Calculations on a free-standing (100) film of 6 cation layers cut from monoclinic (P21/c) ZrO2 (2×1 cell, bare) with HSE06 on r2SCAN+rVV10 geometries (remark: not checked against measurements) yield a γ_surf (mean of both faces) of 1.62 J/m^2, an excess energy over the monoclinic bulk crystal (space group P21/c) of 467.9 meV per cation and a vacuum-level difference ΔE_vac between the two sides (absolute value) of 0.00 eV.
Calculations on a free-standing (100) film of 8 cation layers cut from rock salt (Fm-3m) MgO (2×2 cell, with 1 × (O added as a peroxide) on each face per 35 Å² cell) with r2SCAN+rVV10 (remark: not checked against measurements) yield a γ_surf (mean of both faces, relative to the crystal and free O2 at 0 K) of 1.62 J/m^2, an energy relative to the bulk rock salt (Fm-3m) phase and free O2 at 0 K of 222.1 meV per cation, a reaction energy per O added to the bare film as a peroxide from O₂ (negative if favourable) of 0.745 eV, a vacuum-level difference ΔE_vac between the two sides (absolute value) of 0.00 eV and a shift in bulk-based ionization potential from the bare-slab value (averaged over both surfaces) of 1.01 eV.
With r2SCAN+rVV10//rev-vdW-DF2, we obtain for the (110) facet of zirconium disilicide (ZrSi₂) (Cmcm) (outer planes as cut: Zr/Si/Si/Si at depths of 0.0/0.5/1.2/1.6 Å, axes: 3.7 × 14.8 × 3.7 Å) (remark: not checked against measurements) a γ_surf of 2.09 J/m^2.
With LDA on r2SCAN+rVV10 geometries, we obtain for an unsupported slab model of β-Ga₂O₃(100) built from 6 cation layers of the C2/m crystal (indices based on a 12.2 × 3.0 × 5.8 Å unit cell, 2×1 supercell, coverage of 2 NH₃ per 35 Å² on each side) (remark: not checked against measurements) a γ_surf (mean of both faces, relative to the crystal and free NH3 at 0 K) of 0.00 J/m^2, an energy relative to the bulk β (C2/m) phase and free NH3 at 0 K of 0.0 meV per cation and a total-energy change on adsorption per NH₃ added to the pristine slab (negative if stabilizing) of -0.854 eV.
Calculations on an unsupported 8-cation-layer Hf₀.₅Zr₀.₅O₂ (112) slab cleaved from the tetragonal P42/nmc phase (indexed on a 3.6 × 3.6 × 5.2 Å cell, Hf and Zr in alternate planes, with 1 × (3 O replaced by 2 N) on each face per 37 Å² cell) with one-shot HSE06 on r2SCAN+rVV10 orbitals and geometries (remark: not checked against measurements; it may have no barrier to the lower form; only metastable) yield a γ_surf (mean of both faces, relative to the crystal and free NH3 and H2O at 0 K) of 3.31 J/m^2 and an E − E_ref (ref.: bulk monoclinic P21/c with isolated NH₃ and H₂O at 0 K) of 1072.6 meV per cation.
With r2SCAN+rVV10, we obtain for the 4-cation-layer unsupported (101) slab of anatase TiO₂ (space group I41/amd) (2×1 supercell, 4 H₂O adsorbed on each surface per 39 Å² cell) (remark: this method missed its lab check) a γ_surf (mean of both faces, relative to the crystal and free H2O at 0 K) of -0.73 J/m^2 and a total-energy change on adsorption per H₂O added to the pristine slab (negative if stabilizing) of -0.950 eV.
With LDA on r2SCAN+rVV10 geometries, we obtain for an unsupported 6-cation-layer HfO₂ (110) slab cleaved from the tetragonal P42/nmc phase (indices referred to a 3.6 × 3.6 × 5.2 Å cell, in-plane lattice parameters optimized, as-cut areas used, clean surfaces, symmetry-constrained) (remark: not checked against measurements; keeps its phase only while its symmetry is held) a γ_surf (mean of both faces) of 2.07 J/m^2, an excess energy over the monoclinic bulk crystal (space group P21/c) of 673.6 meV per cation and a vacuum-level difference ΔE_vac between the two sides (absolute value) of 0.00 eV.
With rev-vdW-DF2, we obtain for the Rh₂Si (102) surface (Pnma) (outer planes as cut: Rh/Rh/Si/Si at depths of 0.0/0.5/0.7/0.9 Å, axes: 5.5 × 3.9 × 7.4 Å) (remark: not checked against measurements) a γ_surf (at mid-range chemical potentials) of 2.23 J/m^2, a γ_surf (Si-poor limit) of 2.38 J/m^2 and a γ_surf (Si-rich limit) of 2.09 J/m^2.
With RPBE on rescaled PBEsol geometries, we obtain for the (331) facet of aluminum (Al) (Fm3̄m) (miscut from (111), without reconstruction) (remark: not checked against measurements) a γ_surf of 0.88 J/m^2. In experiments on Al (Fm-3m), the mean surface energy is 1.14 J/m² (in ultra high vacuum or helium).
Calculations on the (101̄0) facet of niobium disilicide (NbSi₂) (P6₄22) (outer planes as cut: Nb/Si2/Si/Nb2 at depths of 0.0/0.7/1.3/2.1 Å) with r2SCAN+rVV10//rev-vdW-DF2 (remark: not checked against measurements) yield a γ_surf (at mid-range chemical potentials) of 2.81 J/m^2.
Calculations on a free-standing α-Al₂O₃(0001) slab (corundum, R3̄c) with 8 cation layers (both surfaces with 1 × (2 F in place of one O) per 20 Å² cell each, indexed to a 4.8 Å × 4.8 Å × 13.0 Å cell) with r2SCAN on r2SCAN+rVV10 geometries (remark: not checked against measurements) yield a γ_surf (mean of both faces, relative to the crystal and free HF and H2O at 0 K) of -0.01 J/m^2, an energy relative to the bulk α (corundum, R-3c) phase and free HF and H2O at 0 K of -1.3 meV per cation, an oxygen-to-fluorine substitution energy of the bare film per O replaced by 2 F (reactant HF, byproduct H₂O, negative if favorable) of -2.349 eV and a vacuum-level difference ΔE_vac between the two sides (absolute value) of 0.00 eV.
With r2SCAN+rVV10//rev-vdW-DF2, we obtain for the (102) surface of Ni2Si (Pnma) (outer planes as cut: Si/Ni/Ni/Ni2 at depths of 0.0/0.2/0.7/1.1 Å, axes: 5.0 × 3.7 × 7.0 Å) (remark: not checked against measurements) a γ_surf (at mid-range chemical potentials) of 2.92 J/m^2.